Calculated properties

When Rb2AuCuS2 in C2/m is calculated with SOGGA11 (remark: without LO-TO splitting), the highest-frequency Γ mode without LO–TO splitting is 368 cm-1.
When Al5Ga in Cmmm is calculated with GGA-PBEsol (remark: without LO-TO splitting), the highest-frequency Γ mode without LO–TO splitting is 313 cm-1.
We ran HISS on Fr2PdPtH4 in Amm2 and found that its enthalpy of mixing ΔH_mix from the Cmcm end members FrPdH2 and FrPtH2 is -56.45 meV atom⁻¹.
When Pb7S5Se2 in R-3m is calculated with LDA (remark: doubtful: it includes the strain energy of another functional's geometry), the heat of formation is -0.59 eV/atom.
We ran r2SCAN+SOC on LaAg2Al2 in I4/mmm (-1.5% biaxial strain in the (110) plane) and found that its volume is 21.2 Å³ per atom.
When NbIr2Cu in P4/mmm is calculated with r²SCAN (remark: without LO-TO splitting), the highest-frequency Γ mode without LO–TO splitting is 206 cm-1.
We ran GGA-PBEsol on SrTiSb in I4/mmm (on the lattice of SrScSb) and found that its average DOS within approximately ±0.2 eV of the Fermi level is 1.080 states/eV per atom, its spin polarisation of the electronic states near the Fermi level is 17.78 % and its maximum spin magnetic moment on a single atom is 1.233 μ_B.
We ran PET-OMat-S (machine-learned potential) on NaCdP in P6_3/mmc and found that its G_H is 15.40 GPa, its modulus of elasticity (Hill average) is 39.38 GPa, its elastic constant C11 is 98.11 GPa, its elastic constant C12 is 54.80 GPa, its elastic constant C13 is 13.02 GPa and its elastic constant C33 is 17.83 GPa.
When TaMoAu2 in Pmmm is calculated with GGA-PBEsol, the lowest optical phonon frequency at Γ (imaginary shown as negative) is 79.68 cm-1.
When Fe6SbSi in P4/mmm is calculated with PBEsol+SOC, the magnetic moment per atom is 1.29 Bohr magnetons per atom.
We ran HSE on Pd2CuAl in I4/mmm and found that its heat of formation is -0.79 eV/atom.
When chalcopyrite BeGeAs2 is calculated with PBEsol+D3(BJ), the heat of formation is -0.13 eV/atom.
When In3Al2P4Bi in R3m is calculated with r2SCAN+rVV10, the volume is 25.5 Å³ per atom.
We ran GGA-PBEsol on Ti3IrCo2 in P4/mmm and found that its heat of formation is -0.55 eV/atom.
When Rb2Li4PSb in Pmm2 is calculated with optPBE-vdW, the compression modulus is 19 GPa.
When Sr2CdCl6 in P-31m (at 1.5 GPa) is calculated with r2SCAN+D3(BJ) (remark: without LO-TO splitting), the highest-frequency Γ mode without LO–TO splitting is 216 cm-1.